Simulation summary

Zr3Sn in I-4
functional: DFT-PBEsol
formation energy per atom: -0.4 eV/atom

CsBrF6 (cesium hexafluorobromate) in R-3m
functional: SevenNet-0 (machine-learned potential)
formation energy per atom: -1.5 eV/atom

Pt3CuAl4 in Pmmm
functional: DFT-HSE06
remark: doubtful: it includes the strain energy of another functional's geometry
formation energy per atom: -0.9 eV/atom

MnCoNiAu6 in Cm
functional: DFT-r2SCAN
formation energy per atom: 0.0 eV/atom

CuAg2Se in C2/m
functional: DFT-r2SCAN
formation energy per atom: 0.0 eV/atom

Ta2IrCo3Ni2 in Cmmm
functional: DFT-r2SCAN
formation energy per atom: -0.3 eV/atom

Sc2ZrCo3 in P4/mmm
functional: DFT (LDA)
remark: doubtful
formation energy per atom: -0.4 eV/atom

Mg3TaAu4 in P4/mmm
functional: DFT (LDA)
formation energy per atom: -0.5 eV/atom

Sn4B2TeSe in P-6m2
functional: DFT (LDA)
formation energy per atom: 0.4 eV/atom

Ba3Sr3Zn2CdGa3 in Imm2
functional: PET-OMAD-S (machine-learned potential)
formation energy per atom: -0.3 eV/atom

La2Pt5Si2 in P4/mmm
functional: DFT-HSE06
formation energy per atom: -1.2 eV/atom

Os4Ni5 in I4/mmm
functional: AM05
remark: doubtful: it includes the strain energy of another functional's geometry
formation energy per atom: 0.2 eV/atom

Cd3SnZnSe5 in R3m
functional: DFT-PBEsol
formation energy per atom: -0.5 eV/atom

Mg2Hg2STe3 in R3m
functional: DFT-PBEsol
formation energy per atom: -0.5 eV/atom

La3Mg4Y in P4/mmm
functional: DFT-HSE06
formation energy per atom: -0.2 eV/atom

Bi2In2Se3Te3 in R3m
functional: mBEEF
remark: doubtful: it includes the strain energy of another functional's geometry
formation energy per atom: -0.3 eV/atom

Nb3Mn2Ag in P4/mmm
functional: RPA@r²SCAN
remark: doubtful: it includes the strain energy of another functional's geometry
formation energy per atom: 0.1 eV/atom

HgMg7S6Se2 in P3m1
functional: DFT-PBEsol
formation energy per atom: -1.2 eV/atom

CoAgInSb in P2/m
functional: SevenNet-0 (machine-learned potential)
formation energy per atom: 0.1 eV/atom

W3B4 in Immm
functional: DFT (LDA)
remark: doubtful: it includes the strain energy of another functional's geometry
formation energy per atom: -0.3 eV/atom

AlGa2 in I4/mmm
functional: r²SCAN+SOC
formation energy per atom: 0.1 eV/atom

MgAl2P2 in P6_3/mmc
functional: DFT-r2SCAN
formation energy per atom: -0.6 eV/atom

Hg2Mn2STe3 in Pmmm
functional: DFT (LDA)
remark: doubtful: it includes the strain energy of another functional's geometry
formation energy per atom: 0.1 eV/atom

ZrW4Se10 in P-3m1
functional: rev-vdW-DF2
formation energy per atom: -0.5 eV/atom